First-principles data

Task: estimate the DFT-r2SCAN result for Ni17Ru3Y4 [P-62m, hexagonal].
Answer: E_form -0.23 eV atom⁻¹

Task: estimate the DFT-HSE06 result for BeSb2O6 [P42/mnm].
Answer: E_form -1.58 eV atom⁻¹

Task: estimate the DFT-r2SCAN result for AsB2BiO6 [P1, triclinic].
Answer: E_form -1.93 eV atom⁻¹

Task: estimate the DFT-r2SCAN result for CdAl2O4 [R-3m].
Answer: E_form -2.54 eV atom⁻¹
As measured, CdAl2O4 (cubic) has a formation enthalpy of -1916.9 kJ/mol, or -2.8382 eV/atom (298 K).

Task: estimate the optB86b-vdW result for InS2 [C2/m, monoclinic].
Answer: E_form -0.31 eV atom⁻¹

Task: estimate the r2SCAN+rVV10 result for F4PrRb [Pnma, orthorhombic].
Answer: E_form -4.01 eV atom⁻¹

Q: What does DFT-r2SCAN give for La2OS [R-3m, rhombohedral]?
A: The E_form is -2.69 eV atom⁻¹.

Task: estimate the DFT-r2SCAN result for TaW2 [P-3m1, trigonal].
Answer: E_form -0.09 eV atom⁻¹

Task: estimate the DFT-r2SCAN result for B4Hf2N4Zr5 [R-3m, rhombohedral].
Answer: E_form -1.43 eV atom⁻¹

Task: estimate the DFT-r2SCAN result for W2Se3S [Pnma].
Answer: E_form -0.69 eV atom⁻¹

Q: What does DFT-r2SCAN give for Al7N8Y [Cm, monoclinic]?
A: The E_form is -1.53 eV atom⁻¹.

Q: What does DFT-r2SCAN give for AcAl3 [P6_3/mmc, hexagonal]?
A: The E_form is -0.41 eV atom⁻¹.